Calculated properties

Q: What does r²SCAN give for Zr2CoAl8 in #123?
A: The net transport spin polarization along the majority-spin direction is 0.00 %, the ωp,min over all directions is 2.58 eV, the largest principal plasma frequency is 5.14 eV, the resistivity–mean free path product is 18.0 10⁻¹⁶ Ω m², the (ρλ)_min (best transport axis) is 13.9 10⁻¹⁶ Ω m² and the (ρλ)_max (worst axis) is 43.5 10⁻¹⁶ Ω m².

Q: What does r2SCAN+rVV10 give for TlPb2Se3 in Immm?
A: The net transport spin polarization along the majority-spin direction is 0.00 %, the rms Fermi velocity is 5.89 10⁵ m/s, the ωp,min over all directions is 2.54 eV, the resistivity–mean free path product is 33.9 10⁻¹⁶ Ω m², the (ρλ)_min (best transport axis) is 23.4 10⁻¹⁶ Ω m² and the (ρλ)_max (worst axis) is 44.3 10⁻¹⁶ Ω m².

Q: What does r²SCAN give for Zr4BN3 in #221?
A: The net transport spin polarization along the majority-spin direction is 0.00 %, the ωp,min over all directions is 5.34 eV, the largest principal plasma frequency is 5.34 eV, the resistivity–mean free path product is 12.5 10⁻¹⁶ Ω m², the (ρλ)_min (best transport axis) is 12.5 10⁻¹⁶ Ω m² and the (ρλ)_max (worst axis) is 12.5 10⁻¹⁶ Ω m².

Q: What does r2SCAN+rVV10 give for Ba3Ag2 in #139?
A: The net transport spin polarization along the majority-spin direction is 0.00 %, the rms Fermi velocity is 4.21 10⁵ m/s, the ωp,min over all directions is 3.23 eV, the resistivity–mean free path product is 19.4 10⁻¹⁶ Ω m², the (ρλ)_min (best transport axis) is 18.2 10⁻¹⁶ Ω m² and the (ρλ)_max (worst axis) is 22.3 10⁻¹⁶ Ω m².

Q: What does r2SCAN+rVV10 give for InZr2S4 in P2/m?
A: The net transport spin polarization along the majority-spin direction is 0.00 %, the rms Fermi velocity is 4.71 10⁵ m/s, the ωp,min over all directions is 1.47 eV, the resistivity–mean free path product is 29.4 10⁻¹⁶ Ω m², the (ρλ)_min (best transport axis) is 19.2 10⁻¹⁶ Ω m² and the (ρλ)_max (worst axis) is 110.0 10⁻¹⁶ Ω m².

Q: What does r²SCAN give for Ta2Co in #140?
A: The net transport spin polarization along the majority-spin direction is 0.00 %, the ωp,min over all directions is 3.54 eV, the largest principal plasma frequency is 3.63 eV, the resistivity–mean free path product is 12.6 10⁻¹⁶ Ω m², the (ρλ)_min (best transport axis) is 12.5 10⁻¹⁶ Ω m² and the (ρλ)_max (worst axis) is 12.7 10⁻¹⁶ Ω m².

Q: What does r²SCAN give for Ni4Al3Ge in #146?
A: The net transport spin polarization along the majority-spin direction is 0.00 %, the ωp,min over all directions is 4.02 eV, the largest principal plasma frequency is 4.23 eV, the resistivity–mean free path product is 17.3 10⁻¹⁶ Ω m², the (ρλ)_min (best transport axis) is 16.0 10⁻¹⁶ Ω m² and the (ρλ)_max (worst axis) is 18.0 10⁻¹⁶ Ω m².

Q: What does r²SCAN give for Li2CoIn8 in #123?
A: The net transport spin polarization along the majority-spin direction is 0.00 %, the ωp,min over all directions is 3.67 eV, the largest principal plasma frequency is 5.08 eV, the resistivity–mean free path product is 17.2 10⁻¹⁶ Ω m², the (ρλ)_min (best transport axis) is 14.6 10⁻¹⁶ Ω m² and the (ρλ)_max (worst axis) is 26.3 10⁻¹⁶ Ω m².

Task: estimate the r²SCAN result for Sc2CoGa8 in #123.
Answer: net transport spin polarization along the majority-spin direction 0.00 %, ωp,min over all directions 3.55 eV, largest principal plasma frequency 5.48 eV, resistivity–mean free path product 15.1 10⁻¹⁶ Ω m², (ρλ)_min (best transport axis) 12.5 10⁻¹⁶ Ω m² and (ρλ)_max (worst axis) 25.5 10⁻¹⁶ Ω m²

Task: estimate the r²SCAN result for Rh2TiSi in I4/mmm.
Answer: net transport spin polarization along the majority-spin direction 0.00 %, ωp,min over all directions 1.95 eV, largest principal plasma frequency 4.60 eV, resistivity–mean free path product 26.5 10⁻¹⁶ Ω m², (ρλ)_min (best transport axis) 13.4 10⁻¹⁶ Ω m² and (ρλ)_max (worst axis) 51.7 10⁻¹⁶ Ω m²

Task: estimate the r²SCAN result for ZrNb2C2 in #71.
Answer: net transport spin polarization along the majority-spin direction 0.00 %, ωp,min over all directions 2.50 eV, largest principal plasma frequency 4.85 eV, resistivity–mean free path product 17.4 10⁻¹⁶ Ω m², (ρλ)_min (best transport axis) 13.6 10⁻¹⁶ Ω m² and (ρλ)_max (worst axis) 37.7 10⁻¹⁶ Ω m²

Task: estimate the r2SCAN+rVV10 result for rock salt YS in #225.
Answer: net transport spin polarization along the majority-spin direction 0.00 %, rms Fermi velocity 9.34 10⁵ m/s, ωp,min over all directions 6.99 eV, resistivity–mean free path product 9.9 10⁻¹⁶ Ω m², (ρλ)_min (best transport axis) 9.9 10⁻¹⁶ Ω m² and (ρλ)_max (worst axis) 9.9 10⁻¹⁶ Ω m²